First-principles data

Q: What does r2SCAN+rVV10 give for zinc blende AlN co-doped with 16.7% Sr and 16.7% Zr on the cation sites (zero pressure, one Al32Sr8Zr8N48 SQS)?
A: The N effective coordination number is 3.3 and the d_mean(N), bond length is 1.948 angstrom.

Q: What does r2SCAN+rVV10 give for wz-AlN:Ga,Y with 12.5% Ga and 12.5% Y as percentages of all cation sites (zero pressure, one Al36Ga6Y6N48 SQS)?
A: The N effective coordination number is 3.7 and the d_mean(N), bond length is 1.923 angstrom.